Calculated properties

When an O atom (in C2H3O2, which has no bond to the surface; bonded to C; accepting 3 H bonds from N; one of 2 alike) of reacted acetic acid (split into C2H3O2 (with no bond to the surface) and H (on N)) on AlN(10-10), with one NH2 on each top Al and one H on each top N (coverage 1.08 per nm²) is calculated with r²SCAN ΔSCF on r²SCAN+rVV10 geometries (remark: not checked against measurements; other products may be lower), the core-level O 1s binding-energy shift (relative to O bonded to C in gaseous AcOH) is -3.26 eV, the initial-state part of the O 1s shift (relative to O bonded to C in gaseous AcOH) is -1.49 eV and the final-state (screening) part of the O 1s shift (relative to O bonded to C in gaseous AcOH) is -1.77 eV.
When splitting of chemisorbed CH3N(CH3)CH2CH2NCH3 into adsorbed CH3N(CH3)CH2CH2NCH2 and a hydrogen adatom on Al-terminated NiAl(100) is calculated with optB88-vdW//rev-vdW-DF2 (remark: the same calculation in rev-vdW-DF2 missed its lab check; the barrier may be too low, as DFT didn't follow the whole path), the activation barrier from the adsorbed reactant is 0.92 eV.